crystal  symmetry  case  method  remark  result
(001) Zr₈Au surface  No. 139  8.4 Å slab  DFT-r2SCAN  -  mean density of states in a window of roughly ±0.2 eV centred on E_F 0.919 states/eV per atom
Sc₄Pt₂PdAg  No. 166  Hf_Sc center (8-fold site), 1 out of 16  DFT-r2SCAN  -  mean density of states in a window of roughly ±0.4 eV centred on E_F 0.657 states/eV per atom
Hf₂B₃C  No. 44  -  MACE-MPA-0 (machine-learned potential)  doubtful: the cell and its end members may not have kept one structure  alloy formation enthalpy from the P6/mmm parent compounds HfB₂ and HfC₂ -31.36 meV/atom
(110) FeCr₂Se₄ surface  No. 12  10.2 Å slab  DFT-PBEsol  -  magnetization M 1.05 μB/atom
RhCu  P4/nmm  neutral Cu-on-Rh antisite, 32-atom cell, Rh-rich  MACE-MPA-0 (machine-learned potential)  -  formation energy E_f 0.09 eV
Cd₄Zn₄S₃Se₅  No. 156  -  PET-MAD-S 1.6 (machine-learned potential)  -  enthalpy of formation -0.82 eV per atom
Rb₂NaAsF₆  No. 225  Cd_Na center, 1 out of 4  DFT-r2SCAN  -  ΔE_sub 4.16 eV
HfZrSn₂Se₈  No. 156  Sb_Sn center (site 1 of 2), 1 out of 6  r2SCAN+rVV10  -  ΔE_sub 0.88 eV
(101) Mg₃PtAu₂ surface  No. 123  12.1 Å slab  BEEF-vdW  doubtful  mean density of states in a window of roughly ±0.2 eV centred on E_F 0.321 states/eV per atom
BZrN₂Cl  No. 119  O_N center, 1 out of 10  DFT-r2SCAN  -  net spin magnetisation per cell 1 μB; largest on-site spin moment 0.277 μB
Hg₃Zn₂Te₅  No. 44  -  PET-OMAD-S (machine-learned potential)  -  lowest zone-center optical phonon frequency (negative if imaginary) 13.92 cm⁻¹
MnNiSTe  No. 160  two-dimensional (2D) nanosheet, layer count 1  DFT (LDA)  -  magnetization M 0.81 μB/atom
Ca₃Ga₅  No. 11  neutral v_Ca center (next to 4 Ca and 11 Ga), in the gallium-rich limit, using a cell of 32 atoms  SevenNet-0 (machine-learned potential)  -  formation energy E_f 0.36 eV
berndtite (tin disulfide)  No. 164  Li_Sn center, x_Li = 11.1%  DFT (LDA)  doubtful  net spin magnetisation per cell 0.007 μB; largest on-site spin moment 0.000 μB
(11-20) LaPtAs surface  No. 187  4.3 Å slab  DFT-r2SCAN  -  work function Φ 3.57 eV
(11-20) MgCd₂STe₂ surface  No. 156  4.4 Å slab  HSEsol  -  calculated lowest direct band-gap energy E_dir 3.127 eV